{"compound": "C solute at the 52.2° asymmetric (3 -4 0)/(2 -11 10) boundary, Σ75, in FCC Cu", "system": "lowest-lying configuration found, 2.09 solute atoms nm⁻²", "method": "r2SCAN", "remark": "not checked against measurements; may depend on the cell's size", "segregation energy from its most stable site in bulk Cu (negative if bound) (mean per solute atom) [eV]": -1.34}